Compound, Space group, Case, Method, Remark, Result, measured
HfCuGa2, Cmcm, -, DFT-HSE06, -, N(E) within ~0.2 eV of EF 0.362 states/eV per atom, -
CrVO4 (chromium(III) vanadate), No. 65, -, BLYP, doubtful, N(E) within ~0.2 eV of EF 0.338 states/eV per atom; spin polarisation in the vicinity of the Fermi level 98.48 %; largest atomic spin magnetic moment 2.301 Bohr magnetons, "CrVO4 (CrVO4 type, Cmcm): ordered moment = 2.1 μB (for Cr, neutron diffraction)"
TiNb2, Cmcm, "+2% biaxial strain in the (100) plane, other dimensions held", DFT-HSE06, -, N(E) within ~0.2 eV of EF 1.058 states/eV per atom; E_strain 14.40 meV atom⁻¹; mean in-plane normal stress in the tension-positive convention 6.183 GPa, -
Nb1 Ni3, No. 59, -3% uniaxial strain along [100], SG4, -, N(E) within ~0.2 eV of EF 0.643 states/eV per atom; E_strain 11.29 meV atom⁻¹; uniaxial stress (tension positive) -9.670 GPa, -
NbRe2S4Se2, P3m1, -, rev-vdW-DF2, -, N(E) within ~0.2 eV of EF 0.801 states/eV per atom, -
Ni4 Pt4 Ta1, No. 139, -, AM05, -, N(E) within ~0.2 eV of EF 1.171 states/eV per atom; spin polarisation in the vicinity of the Fermi level -23.62 %; largest atomic spin magnetic moment 0.203 Bohr magnetons, -
Sn3S2Se2Te2, P3m1, -, TM, -, N(E) within ~0.2 eV of EF 0.233 states/eV per atom, -
PtLi, Pmmn, on the lattice of PtPd, PBEsol+SOC, -, N(E) within ~0.2 eV of EF 0.615 states/eV per atom, -
Ag4 Mg1 Pd4, No. 139, -3% biaxial strain in the (110) plane, DFT-PBEsol, -, N(E) within ~0.2 eV of EF 0.387 states/eV per atom; E_strain 14.31 meV atom⁻¹; mean in-plane normal stress in the tension-positive convention -5.325 GPa, -
1T-platinum ditelluride, -, -, DFT-PBEsol, -, N(E) within ~0.2 eV of EF 0.440 states/eV per atom; Fermi-surface average of vF 5.434 10⁵ m/s, -
ZnNi5, Cmmm, on the lattice of MgNi5, DFT-HSE06, -, N(E) within ~0.2 eV of EF 0.364 states/eV per atom; spin polarisation in the vicinity of the Fermi level -42.26 %; largest atomic spin magnetic moment 0.830 Bohr magnetons, -
TiB2 (titanium diboride), No. 166, -, SCAN, -, N(E) within ~0.2 eV of EF 0.330 states/eV per atom, -
Cr2PdTe6, P-31m, at 2 GPa, PBEsol+SOC, -, N(E) within ~0.2 eV of EF 0.434 states/eV per atom; largest atomic spin magnetic moment 2.608 Bohr magnetons; highest atom-resolved orbital moment mL in absolute value 0.012 Bohr magnetons, -
Cr4Ru, I4/m, "-3% biaxial strain in the (100) plane, other dimensions held", DFT-r2SCAN, -, N(E) within ~0.2 eV of EF 1.008 states/eV per atom; E_strain 47.35 meV atom⁻¹; mean in-plane normal stress in the tension-positive convention -23.19 GPa, -
Mo2 Se4 Te2 Zr1, No. 8, -, DFT-r2SCAN, -, N(E) within ~0.2 eV of EF 0.468 states/eV per atom, -
Co1 Nb1 Ta1 Ti1, No. 216, on the lattice of TiTaMoCo, rSCAN, -, N(E) within ~0.2 eV of EF 0.864 states/eV per atom; Fermi-surface average of vF 2.939 10⁵ m/s; spin polarisation in the vicinity of the Fermi level -27.58 %; largest atomic spin magnetic moment 0.467 Bohr magnetons, -